Computed values

With WC, we obtain for Cl_O (site 2 of 3) in WPO5 (C2/c) (1 out of 20) (remark: doubtful: it includes the strain energy of another functional's geometry) a substitution energy of 3.31 eV.

With HSE06 hybrid DFT, we obtain for Ti_Nb in NbSn5 (Pmma) (1 out of 4) a substitution energy of -0.36 eV.

Calculations on H_O in KTlO2 (R-3m) (1 out of 26) with r2SCAN+D3(BJ)-ATM yield a substitution energy of 3.25 eV.

Calculations on Pb_In (site 2 of 2) in In2GaP3 (R3) (1 out of 16) with SevenNet-0 (machine-learned potential) yield a substitution energy of 1.05 eV.

Calculations on I_Se (site 2 of 4) in KAsSe2 (Cc) (1 out of 16) with AM05 (remark: doubtful: it includes the strain energy of another functional's geometry) yield a substitution energy of 0.43 eV.

With DFT (PBEsol), we obtain for Cd substituting for In in Ta3In (Pm-3n) (1 in 8) a substitution energy of 0.62 eV.

With DFT (PBEsol), we obtain for C_N in CaRhN (P4/mmm) (1 out of 8) a substitution energy of 1.91 eV.

Calculations on Ni_Au (site 2 of 3) in La2Au4CuGa3 (P-4m2) (1 out of 16) with r2SCAN meta-GGA (remark: doubtful: it includes the strain energy of another functional's geometry) yield a substitution energy of 0.54 eV.